crystal & space group & system & method & remark & result \\
\hline
amorphous oxide with a metal composition of In:Ga:Zn = 5:1:6 & - & In atom (with a share of the trapped electrons; neighbours O at 2.03, 2.04, 2.21 and 2.26 Å; nearest metal Zn at 3.10 Å; 2.18 Å from the defect) at an O vacancy (charge 0; the missing O was bonded to 4 In; nearest metals In at 1.5 Å, In at 2.1 Å, In at 2.2 Å, In at 2.6 Å and Zn at 3.7 Å) & LAK on r²SCAN geometries & such values missed their lab check, which had only other elements; a learned potential made the glass; the sign means little, as η is near 1 & ¹¹⁵In nuclear quadrupole coupling constant (C_Q) -313 MHz; electric-field-gradient (EFG) asymmetry η 1 \\
SiH$_3$⁺ + Cl + 2e⁻ channel in electron ionization of gaseous SiH$_3$Cl & - & - & PBE0-D3(BJ)//ωB97X-D3(BJ) & not checked against measurements & thermochemical reaction threshold ΔE(0 K) 12.76 eV \\
*Mo(HBr)(NH) → *Mo(NH) + *HBr on β-Mo$_2$N(001) (Mo/N-terminated) & - & - & harmonic transition-state theory on r²SCAN+rVV10//rev-vdW-DF2 & the same calculation in rev-vdW-DF2 missed its lab check on barriers; the program warned about an electronic state & log10 of the reverse rate coefficient in s⁻¹ per surface site at 300 °C, for unit coverages of the reacting species 11.2 \\
bare, unpassivated (110) RuAl & - & surface Al atom (bonded to 6 Ru and 4 Al, and to W of the adsorbate; 0.1 Å below the adsorbate-free surface's top heavy atom; one of 2 alike) beside reacted WCl5 (split into Cl3W (on Al and Ru) and 2 × Cl (on Al and Ru)), coverage 1.00 per nm² & r²SCAN+rVV10 & other products may be lower & shortest Al–Ru bond length 2.49 Å; d$_{max}$(Al–Ru) 2.58 Å; lower end of the Al–Al bond-length range 2.90 Å; largest bonded Al–Al distance 2.96 Å; Al–W(ads) bond length 3.06 Å \\
beta-Ga2O3 & C2/m & Cu on Ga's site, on the Ga site with 6 O neighbours at a mean 2.00 Å, net spin 3 μB at charge +1 and 2 μB at charge 0 & HISS & this method missed its lab check & charge-state transition level (+1/0) referenced to the VBM 0.79 eV; charge-state transition level (+1/0) under the CBM 4.60 eV \\
YMoC2 & Pnma & r2SCAN structure, axes b < a < c & r²SCAN & - & areal ballistic conductance for transport normal to the (111) plane 0.389 ×10¹⁵ S/m² \\
dissociation of adsorbed CH$_3$C(C)CH into adsorbed CH$_3$CC and CH on the Al-terminated Al$_3$Ti(110) surface & - & - & r²SCAN+rVV10//rev-vdW-DF2 & not checked against measurements & energy of reaction with all species adsorbed separately 0.64 eV \\
HNMe2 adsorbed on Si(100)-(2×1), with one H on each dimer atom & - & coverage 0.85 per nm², intact & RPA@PBEsol//r²SCAN+rVV10 & not checked against measurements & adsorption energy E$_{ads}$ (negative = exothermic) -0.22 eV \\